Calculated properties

## cubic SnBaO3 in Pm-3m, no. 221
B3LYP results
remark: of the electrons alone, at long wavelengths
optical refractive index: 2.04
birefringence: 0.000
measured: refractive index = 2.07 (single crystal, at 800 nm, melt-grown, ellipsometry)